r²SCAN predicts that tetragonal Ag6AuIn (P4/mmm) has a main component Vzz of the EFG tensor at Au of 1.67 ×10²¹ V/m², a (Vxx − Vyy)/Vzz at the Au site of 0.00, a size of the Au NMR quadrupolar coupling CQ of 22.0 MHz and a max. NQR freq. (Au) of 11.0 MHz.

r²SCAN gives tetragonal YSc4Mg (P4/mmm) an AU of 4.2.